DFT results

1. HfZrO4 in Pc, No. 7, Al_{Zr}-N_{O} pair, polar orthorhombic phase, Hf and Zr in alternate (001) planes, charge +3, spin 1/2, on the O site with 1 Hf and 2 Zr at a mean 2.11 Å, about C1 symmetry, nucleus: O with 1 N at 1.35 Å and 2 Hf at 2.22 to 2.30 Å, 1.35 Å from the atom with the most spin: HSE06 ¹⁷O principal hyperfine coupling constant (smallest in magnitude) 8.80 MHz, intermediate-magnitude principal value of the ¹⁷O hyperfine tensor 10.7 MHz, principal component of A(¹⁷O) with the largest absolute value -57.3 MHz, core-polarization contribution to the ¹⁷O isotropic hyperfine coupling constant 16.1 MHz
2. monoclinic HfO2 in P21/c, No. 14, Sn_{Hf}-Cu_{i} pair, charge +2, spin 1/2, about C1 symmetry, nucleus: O with 1 Cu at 1.90 Å and 3 Hf at 2.13 to 2.20 Å, 1.9 Å from the atom with the most spin: HSE06 ¹⁷O principal hyperfine coupling constant (smallest in magnitude) -15.7 MHz, intermediate-magnitude principal value of the ¹⁷O hyperfine tensor -15.8 MHz, principal component of A(¹⁷O) with the largest absolute value -64.2 MHz, core-polarization contribution to the ¹⁷O isotropic hyperfine coupling constant 12.8 MHz
3. MgO in Fm-3m, No. 225, N_{O}-Na_{Mg} pair, charge +3, spin 1/2, about C1 symmetry, nucleus: O with 5 Mg at 2.02 to 2.14 Å and 1 Na at 2.27 Å, 2.47 Å from the atom with the most spin: HSE06 ¹⁷O principal hyperfine coupling constant (smallest in magnitude) -1.88 MHz, intermediate-magnitude principal value of the ¹⁷O hyperfine tensor -2.14 MHz, principal component of A(¹⁷O) with the largest absolute value -36.9 MHz, core-polarization contribution to the ¹⁷O isotropic hyperfine coupling constant 9.41 MHz
4. monoclinic ZrO2, F_{O}-Ge_{Zr} pair, charge 0, spin 1/2, on the O site with 3 Zr at a mean 2.09 Å, about C1 symmetry, nucleus: O with 3 Zr at 2.12 to 2.24 Å and 1 Ge at 2.23 Å, 2.23 Å from the atom with the most spin: HSE06 (remark: this charge is never the stable one) ¹⁷O principal hyperfine coupling constant (smallest in magnitude) -69.9 MHz, intermediate-magnitude principal value of the ¹⁷O hyperfine tensor -70.2 MHz, principal component of A(¹⁷O) with the largest absolute value -115 MHz, core-polarization contribution to the ¹⁷O isotropic hyperfine coupling constant 11.6 MHz
5. β-Ga2O3 in C2/m, Cd on Ga's site, charge +1, spin 1, on the Ga site with 6 O at a mean 2.00 Å, about Cs symmetry, nucleus: O with 2 Ga at 1.83 Å and 1 Cd at 2.06 Å, 3.14 Å from the atom with the most spin: HSE06 ¹⁷O principal hyperfine coupling constant (smallest in magnitude) -9.14 MHz, intermediate-magnitude principal value of the ¹⁷O hyperfine tensor -9.83 MHz, principal component of A(¹⁷O) with the largest absolute value -48.9 MHz, core-polarization contribution to the ¹⁷O isotropic hyperfine coupling constant 10.9 MHz
6. cubic Y2O3 in Ia-3, No. 206, Al_{Y}-O_{i} pair, charge +1, spin 1/2, on the Y site with 6 O at a mean 2.28 Å, about C1 symmetry, nucleus: O with 1 Al at 1.94 Å and 3 Y at 2.33 to 2.51 Å, 3.04 Å from the atom with the most spin: HSE06 (remark: this charge is never the stable one) ¹⁷O principal hyperfine coupling constant (smallest in magnitude) 0.69 MHz, intermediate-magnitude principal value of the ¹⁷O hyperfine tensor 0.84 MHz, principal component of A(¹⁷O) with the largest absolute value -8.81 MHz, core-polarization contribution to the ¹⁷O isotropic hyperfine coupling constant 2.46 MHz
7. α-quartz SiO2, S_{O}-Zr_{Si} pair, charge +3, spin 1/2, about C1 symmetry, nucleus: O with 2 Si at 1.59 to 1.64 Å, 3.01 Å from the atom with the most spin: HSE06 ¹⁷O principal hyperfine coupling constant (smallest in magnitude) -3.87 MHz, intermediate-magnitude principal value of the ¹⁷O hyperfine tensor -4.05 MHz, principal component of A(¹⁷O) with the largest absolute value -9.48 MHz, core-polarization contribution to the ¹⁷O isotropic hyperfine coupling constant 1.11 MHz
8. rutile TiO2 in P42/mnm, No. 136, Al_{Ti}-Mg_{Ti} pair, charge 0, spin 1/2, about C1 symmetry, nucleus: O with 3 Ti at 1.92 to 2.03 Å, 2.98 Å from the atom with the most spin: HSE06 (remark: a lower, rearranged state exists) ¹⁷O principal hyperfine coupling constant (smallest in magnitude) 0.92 MHz, intermediate-magnitude principal value of the ¹⁷O hyperfine tensor 1.05 MHz, principal component of A(¹⁷O) with the largest absolute value -14.0 MHz, core-polarization contribution to the ¹⁷O isotropic hyperfine coupling constant 4.06 MHz
9. rutile GeO2 in P42/mnm, No. 136, Os_{Ge} defect, charge +1, spin 3/2, about D2h symmetry, nucleus: O with 2 Ge at 1.89 Å and 1 Os at 1.94 Å, 1.94 Å from the atom with the most spin, mean of 2 alike: HSE06 (remark: the ground state is unsure) ¹⁷O principal hyperfine coupling constant (smallest in magnitude) 1.74 MHz, intermediate-magnitude principal value of the ¹⁷O hyperfine tensor 4.90 MHz, principal component of A(¹⁷O) with the largest absolute value -8.39 MHz, core-polarization contribution to the ¹⁷O isotropic hyperfine coupling constant 3.62 MHz
10. rutile SnO2 in P42/mnm, No. 136, Ir_{Sn} defect, charge +1, spin 1, about D2h symmetry, nucleus: O with 1 Ir at 1.94 Å and 2 Sn at 2.15 Å, 1.94 Å from the atom with the most spin, mean of 2 alike: HSE06 ¹⁷O principal hyperfine coupling constant (smallest in magnitude) -1.39 MHz, intermediate-magnitude principal value of the ¹⁷O hyperfine tensor 8.16 MHz, principal component of A(¹⁷O) with the largest absolute value -21.9 MHz, core-polarization contribution to the ¹⁷O isotropic hyperfine coupling constant 9.70 MHz
11. α-Al2O3 in R-3c, No. 167, N_{O}-Zn_{Al} pair, charge +1, spin 1/2, about C1 symmetry, nucleus: O with 4 Al at 1.85 to 2.01 Å, 2.59 Å from the atom with the most spin: HSE06 (remark: this charge is never the stable one) ¹⁷O principal hyperfine coupling constant (smallest in magnitude) -7.79 MHz, intermediate-magnitude principal value of the ¹⁷O hyperfine tensor -7.87 MHz, principal component of A(¹⁷O) with the largest absolute value -31.4 MHz, core-polarization contribution to the ¹⁷O isotropic hyperfine coupling constant 6.13 MHz
12. HfSiO4 in I41/amd, Al on Si's site next to a vacancy of O, charge 0, spin 1/2, about Cs symmetry, nucleus: O with 1 Al at 1.72 Å and 2 Hf at 2.11 to 2.13 Å, 1.72 Å from the atom with the most spin: HSE06 ¹⁷O principal hyperfine coupling constant (smallest in magnitude) -26.8 MHz, intermediate-magnitude principal value of the ¹⁷O hyperfine tensor -27.2 MHz, principal component of A(¹⁷O) with the largest absolute value -51.7 MHz, core-polarization contribution to the ¹⁷O isotropic hyperfine coupling constant 5.80 MHz
13. ZrSiO4 in I41/amd, F on O's site next to P on Si's site, charge -1, spin 1/2, about C1 symmetry, nucleus: O with 1 Si at 1.62 Å and 2 Zr at 2.12 to 2.33 Å, 2.33 Å from the atom with the most spin: HSE06 (remark: this charge is never the stable one) ¹⁷O principal hyperfine coupling constant (smallest in magnitude) -6.68 MHz, intermediate-magnitude principal value of the ¹⁷O hyperfine tensor -6.71 MHz, principal component of A(¹⁷O) with the largest absolute value -9.45 MHz, core-polarization contribution to the ¹⁷O isotropic hyperfine coupling constant 0.27 MHz